Simulation summary

Formula; Theory; Remark; Activation barrier from the adsorbed reactant [eV]
the reaction Al(CH3)F* → AlF* + CH3* on Mo(321); optB88-vdW//rev-vdW-DF2; the same calculation in rev-vdW-DF2 missed its lab check; 0.06